{"compound": "bare (110)-oriented molybdenum surface", "system": "surface Mo atom (bonded to 10 Mo, and to S of the adsorbate; 0.1 Å above the adsorbate-free surface's top heavy atom; one of 2 alike) beside intact adsorbed MeSH, adsorbed at an areal density of 0.89/nm²", "method": "r2SCAN+rVV10", "remark": "at best metastable, as a reacted form is lower", "shortest bond length Mo-Mo [Å]": 2.68, "longest bond length Mo-Mo [Å]": 3.16, "bond length Mo-S (to the adsorbate) [Å]": 2.44}